SrScSn2Si2 in Amm2, #38 was studied in PET-OMat-S (machine-learned potential), where its atomic volume equals 23.8 A^3/atom.
Within PET-OMat-S (machine-learned potential), TaNb3Mo2C3 in P3m1, #156 is found to have an atomic volume of 13.7 A^3/atom.
Within PBE, Cu2InGaO4 in Pnnm (+1% biaxial strain in the (100) plane) is found to have an atomic volume of 13.0 A^3/atom.
Within rev-vdW-DF2, GeBi2Ga2Te7 in P3m1, #156 (under an applied pressure of 6 GPa) is found to have an atomic volume of 26.7 A^3/atom.
Hf2W3N5 in I4/mmm was studied in PBE, where its atomic volume equals 10.9 A^3/atom.
In2Ga2SbAs3 in Pm, #6 was studied in PET-OMat-S (machine-learned potential), where its atomic volume equals 28.2 A^3/atom.
layered perovskite Sr2MoO4 in I4/mmm (-1.2% uniaxial strain along [100]) was studied in PET-OMat-S (machine-learned potential), where its atomic volume equals 14.9 A^3/atom.
LaBrCl2 in Pm was studied in PBE, where its atomic volume equals 29.0 A^3/atom.